According to DFT (r2SCAN), Ta3C (P6_322) has a volume of 15.2 Å^3/atom.
According to r2SCAN+U, SrY2NiO5 (Pnma) has a formation energy per atom of -3.12 eV/atom.